r2SCAN+rVV10 gives a polar orthorhombic Hf<sub>0.5</sub>Zr<sub>0.5</sub>O<sub>2</sub>(001) thin film (space group Pca2_1) with silicon-terminated CoSi<sub>2</sub>(001) top and bottom electrodes shorted together (8 cation planes thick, ordered alloy, fluorite-type CoSi2 strained to fit the film, abrupt single-domain model, polarization counted from cubic fluorite, with 1 O removed for each outermost cation at its top interface, polarized toward the top interface, at the interface that the polarization points away from) (remark: not checked against measurements; the electrode is strained by up to 5.1%) an areal density of O(film)–Si(electrode) contacts of 7.6 per nm², a length of the shortest contact between oxygen in the film and silicon in the electrode of 1.68 Å, a mean contact distance between the film's oxygen and the electrode's silicon atoms of 1.68 Å, an areal density of Zr(film)–Si(electrode) contacts of 11.4 per nm², a length of the shortest contact between zirconium in the film and silicon in the electrode of 3.11 Å and a mean contact distance between the film's zirconium and the electrode's silicon atoms of 3.28 Å.